Calculated properties

Calculations on Pt on Zr's site in monoclinic ZrO2 [P21/c] (charge +2, spin 1, about C1 symmetry, nucleus: O with 3 Zr at 2.05 to 2.20 Å, 2.76 Å from the atom with the most spin) with r2SCAN on HSE06 geometries (remark: a lower, rearranged state exists; in a test radical the isotropic part was over 25% off the all-electron value) yield a ¹⁷O isotropic hyperfine coupling constant of -4.93 MHz and an anisotropic part b of the ¹⁷O hyperfine interaction (A∥ = a_iso + 2b) of -4.60 MHz.